According to DFT (PBE), HfZr$_{5}$N$_{6}$ (P$\bar{6}$m2) (+2.25% shear strain between [0001] and [1-100]) has a N(E) within ~0.4 eV of E$_{F}$ of 0.260 states/eV per atom. According to DFT (r2SCAN), Y2ScGaN4 (P2/m) has a volume per atom of 12.6 Å3/atom. At the PBE+SOC level, NaAuCl$_{2}$ (P3m1) shows a volume per atom of 28.1 Å3/atom. According to DFT (LDA), In$_{4}$P$_{2}$AsSb (P$\bar{4}$2m) has a C$_{44}$ of 35.72 GPa, a Poisson's ratio (Voigt–Reuss–Hill average) of 0.301, a theoretical Vickers hardness (H$_{v}$, empirical model) of 4.156 GPa, a v$_{L}$ (polycrystal) of 4.239 km/s, a transverse sound velocity v$_{t}$ of the polycrystalline aggregate of 2.261 km/s and an elastic-constant Debye temperature T$_{D}$ of 248.6 K.